r2SCAN gives Ag_Mo in a-MoN (mean over sites) (remark: not checked against measurements; a learned potential made the glass; some hops differ from the host atom's; only 1 site gave a value; sites were chosen for an easy hop of the host's atom) a binding energy of the solute–V_Mo pair at neighbouring sites (positive = bound) of 1.45 eV.